| formula | space group | theory | result |
|---|---|---|---|
| Co3Al2B2 | Cmmm | DFT-r2SCAN | C11 357 GPa; C12 157 GPa; C13 141 GPa; C22 335 GPa; C23 117 GPa; C33 336 GPa |
| cubic Cs$_2$CdMnCl$_6$ | Fm$\bar{3}$m, #225 | DFT-HSE06 | computed bandgap energy 3.33 eV |